Computed values

reaction Ru(CO)4* → Ru(CO)3* + CO* on Ru/Si-terminated CsCl-type RuSi(110) precovered with 4.1 CO per nm², A = 0.97 nm² by harmonic transition-state theory on r2SCAN+rVV10//rev-vdW-DF2 (remark: the same calculation in rev-vdW-DF2 missed its lab check on clean surfaces' barriers; it may split as it lands; the barrier may be too high, as the path starts above the reactants' lowest state; the saddle has no imaginary mode on a rigid slab; may be too fast, as any rise to the separated fragments isn't counted) => log₁₀ of the forward rate constant kf (s⁻¹) at 200 °C 8.8, log₁₀ of the forward rate constant kf (s⁻¹) at 300 °C 9.4, log₁₀ of the forward rate constant kf (s⁻¹) at 400 °C 9.9
β-Ga2O3 (C2/m), Os on Ga's site, charge +1, spin 1, on the Ga site with 6 O at a mean 2.00 Å, about Cs symmetry, nucleus: O with 2 Ga at 1.88 Å and 1 Os at 1.96 Å, 1.96 Å from the atom with the most spin by HSE => net p-electron spin within the atom's projector augmented-wave sphere 0.080 electrons
non-crystalline In-Zn oxide of metal composition In:Zn = 1:1, In atom (bonded to 5 O; 3.93 Å from the defect) at interstitial H (charge -1; as H on metal; nearest metals In at 1.8 Å, Zn at 2.6 Å, In at 3.1 Å, Zn at 3.1 Å and Zn at 3.1 Å) by r²SCAN (remark: such values missed their lab check, which had only other elements; a learned potential made the glass; usually not the lowest form at this charge) => C_Q(¹¹⁵In) -161 MHz, η (EFG) 0.85
bilayer of H-MoSTe (Te-Mo-S from the bottom) on MoSe2 in AbA AbA stacking, bottom-up stacking notation, uppercase anions, strained into a commensurate 1×1 cell by LDA (remark: not checked against measurements) => stacking energy relative to AbA BcB 64.50 meV per unit cell, vdW gap d_vdW (atomic plane to atomic plane) 3.975 Å, potential step ΔV (upper minus lower vacuum) -1319.9 mV
a-C:H network whose H atomic fraction is 36% (represented by C₉₆H₅₄), reaction C-C + HBr → C-Br + H-C of one molecule with one C-C bond, representative site, bond length 1.58 Å, first shell of attacked C: 2 H + 2 C, first shell of leaving C: 1 H + 3 C at 101°, 106°, 113° to the bond by PBE0-D3(BJ) on r2SCAN+rVV10 geometries (remark: not checked against measurements; the glass is a bond-switching model) => energy of the molecular precursor state relative to the gas-phase molecule plus the empty glass 0.67 eV
non-crystalline In-Ga oxide of metal composition In:Ga = 1:2, O atom (bonded to 1 In and 2 Ga; 2.72 Å from the defect) at an O vacancy holding one H (charge -1; as H on metal; the missing O was bonded to 1 In and 3 Ga; nearest metals Ga at 1.4 Å, Ga at 2.0 Å, Ga at 2.3 Å, In at 3.1 Å and Ga at 3.3 Å) by r²SCAN (remark: not checked against measurements; a learned potential made the glass; metals trap two of the electrons, and in HSE06 such forms are almost never as stable as charge +1; without the cell's charged background, about 0.2 eV higher per unit of positive charge; with the core hole its sign may differ) => initial-state O 1s core-level binding energy shift relative to the O average in the defect-free film -0.20 eV, initial-state O 1s core-level binding energy shift relative to the same atom in the defect-free structure 0.34 eV
nickel at the Σ7 (321)[-111] symmetric tilt grain boundary in fcc rhodium, A = 0.81 nm² per solute by RPBE (remark: only its sign in r2SCAN was checked against measurements) => change in ideal work of separation per segregant atom, Rice-Wang thermodynamic model, segregant at its most favourable site on either fracture surface (negative if embrittling) -0.14 eV
clean monoclinic WO₃(001) surface, etch step *W + *OH + HBr(g) → *W-Br + H2O(g) (HBr turning OH into H2O; once the site has reacted with 1 HBr), cell area 1.08 nm² by r2SCAN+rVV10 => ZPE correction to the adsorption energy before reaction 0.05 eV, zero-point vibrational energy correction to the overall reaction energy, separated reactants to separated products 0.09 eV
surface step H₂* → 2 H* over mixed Al/Ni-terminated NiAl(110) carrying 8.5 CH₃ per nm², A = 0.94 nm² by harmonic transition-state theory on RPBE//rev-vdW-DF2 (remark: DFT didn't follow the whole path) => log₁₀ of the forward rate constant kf (s⁻¹) at 200 °C -2.4, log₁₀ of the forward rate constant kf (s⁻¹) at 300 °C -0.3, log₁₀ of the forward rate constant kf (s⁻¹) at 400 °C 1.3, common logarithm of the rate constant of the back reaction in s⁻¹ per site, at 300 °C and unit coverages 2.2, log10 of the probability of reaction per impinging gas molecule at 300 °C, provided the layer does not block it -12.5
arsenic vacancy near the Al₂O₃/In₀.₅Ga₀.₅As(110) interface, 3.1 Å into the In0.5Ga0.5As from interface 1, the upper (110) face of In0.5Ga0.5As against Al2O3, at a site bonded to 2 Ga + 2 In, Fermi level at the VBM of In0.5Ga0.5As, against grey As by r²SCAN (remark: one site in one model; includes a wider rearrangement of the stack; not checked against measurements) => formation energy for a defect charge of 0 1.76 eV
non-crystalline Ga-Zn oxide of metal composition Ga:Zn = 1:2, Ga atom (neighbours O at 1.83, 1.84 and 1.87 Å; H at 1.62 Å; nearest metal Zn at 2.78 Å; 1.62 Å from the defect) at an O vacancy with one H 2.1 Å away (charge +1; as H on metal; the missing O was bonded to 3 Ga; the metals nearest to the vacant site are Ga at 1.9 Å, Ga at 2.2 Å, Ga at 2.4 Å, Zn at 2.6 Å and Zn at 2.7 Å) by HSE06 on r2SCAN geometries (remark: such values missed their lab check; a learned potential made the glass; the sign means little, as η is near 1) => quadrupole interaction constant C_Q of the ⁷¹Ga nucleus 10.0 MHz, η (EFG) 0.94
monoclinic HfO₂ (P2₁/c), Sn_Hf–Y_Hf pair, charge-state-specific ground-state geometry by r²SCAN (remark: not checked against measurements) => ΔV_rel (q = -1, EF = EV) 8.8 Å^3, defect relaxation volume in charge state -1 at EF = E_CBM 8.0 Å^3, sensitivity of the defect formation energy to biaxial tensile strain in the (001) plane, charge state -1, electron chemical potential at the VBM -126 meV/%, dE^f/dε under [100] uniaxial tension, charge state -1, EF = EV -87 meV/%
dimerized Si₀.₅Ge₀.₅(100)-(2×1) with all dimer atoms singly capped by chlorine, etch step (*Si)SiCl3 → *SiCl + SiCl2(g) (SiCl2 leaving; once the site has reacted with 2 Cl2), the Si atom with initial neighbours Cl 2.05 Å, Cl 2.05 Å, Cl 2.06 Å, Si 2.46 Å, cleaving both its 2.06 Å and its 2.46 Å bond, 1.22 nm² slab cell by r2SCAN+rVV10 (remark: includes the strain of a crowded layer; may include the relief of strain in an etched pit; one random arrangement of the alloy) => product Si-Cl bond length (new bond) 2.10 Å
Ge, B_Ge–Va_Ge pair, total magnetic moment 0 μB for q = -1 and 1 μB for q = -2 by HISS (remark: the spin is unsure; the pair isn't bound at some charges; other motions may carry the capture; such barriers missed their lab check, and real ones can be far lower) => hole capture barrier from Marcus theory (initial charge state -2) 0.45 eV
α-cristobalite SiO₂(101) surface with 4.9 single silanols/nm², etch step (*O)3SiF + HCl(g) + NH3(g) → (*O)2SiClF + *OH + NH3(g) (HCl breaking the Si-O back bond, with NH3 as the proton's relay), in-plane cell area of 1.63 nm² by HSE06-D3(BJ)//r2SCAN+rVV10 with a ωB97M-V cluster correction (remark: not checked against measurements; a better way to the gas may need less; the product is barely a minimum) => E_des of the gaseous product 0.51 eV
amorphous In-Ga-Zn oxide (In:Ga:Zn = 1:4:1), Ga atom (bonded to 4 O and 1 H; to 5 O without the defect; 1.82 Å from the defect) at an O vacancy holding one H (charge +1; as H on metal; the missing O was bonded to 3 Ga and 1 Zn; nearest metals Ga at 1.8 Å, Ga at 2.0 Å, Ga at 2.4 Å, Zn at 2.6 Å and Ga at 3.6 Å) by LAK on r2SCAN geometries (remark: such values missed their lab check; a learned potential made the glass) => quadrupole interaction constant C_Q of the ⁷¹Ga nucleus 13.2 MHz